Computed values

ordered In0.5Ga0.5Se(1 1 0) (space group P4/mmm), slab thickness = 5.7 Å by PBEsol+D3(BJ) (remark: doubtful: it includes the strain energy of another functional's geometry) => surface energy γ 0.5 J/m2